Task: estimate the r2SCAN result for AgBi2O6 (C2/m).
Answer: shear modulus 32 GPa and Young's modulus 86 GPa

Task: estimate the r2SCAN result for the Ba2Pd3PtTl2In2(1 1 2) surface (P-4m2, No. 115).
Answer: surface energy 0.70 J/m2

Task: estimate the a calculation of effective masses (r2SCAN on HSE06's structure, without spin-orbit coupling) result for 33R-SiC.
Answer: distance from the electrons' edge to the other spin's 0.00 eV, electrons' distance to the next band at their edge 0.50 eV, holes' least distance to the next band, among the states near their edge 0.00 eV, hole mass in the lightest direction 1.14 mₑ, hole mass in the heaviest direction 5.03 mₑ and distance from the holes' edge to the other spin's 0.00 eV
In experiments on SiC (4H, P63mc), the hole mass is 1 m_e (300 K).

Task: estimate the r2SCAN result for CsRuIr2As3 (F222, No. 22).
Answer: density 7.61 g/cm³, energy above competing phases 30 meV/atom, cohesive energy 4.77 eV/atom and states at Fermi level 0.21 per eV per atom

Task: estimate the r2SCAN+rVV10 result for the SrTaN2(0 0 1) surface (P21/m, No. 11).
Answer: surface energy 0.81 J/m2

Q: What does a learned potential, on a structure that the potential relaxed and DFT didn't give for Ti12C8Bi3 (C2/m, No. 12)?
A: The volume by a learned potential, on a structure that it relaxed and DFT didn't is 13.36 Å³ per atom, the formation energy by a learned potential, on a structure that it relaxed and DFT didn't is -0.683 eV per atom and the energy above rivals by a learned potential, on a structure that it relaxed and DFT didn't is 68 meV per atom.

Task: estimate the r2SCAN+rVV10 result for CsRbCu2TiO4 (Ima2, No. 46).
Answer: bulk modulus 25 GPa

Task: estimate the r2SCAN+rVV10 result for LaAlTeO6 (P-31c, No. 163).
Answer: shear modulus 67 GPa and Young's modulus 174 GPa

Q: What does r2SCAN give for Li2ZnMo2O8 (R3, No. 146)?
A: The bulk modulus is 22 GPa.

Q: What does r2SCAN, of the electrons alone, at long wavelengths give for palmierite-type Ba3Nb2O8?
A: The birefringence is 0.031 and the refractive index is 1.887.

Task: estimate the an optimally tuned hybrid (PBE-based) result for Cu2Cd2Zn5GeS10 (Pmm2).
Answer: tuned share of exact exchange at short range 34.8 % and spread of the Wannier function that it's tuned on 2.42 Å²

Task: estimate the PBEsol result for ScZr2Pt2 (I4/mmm, No. 139).
Answer: net magnetic moment 0.00 μB/atom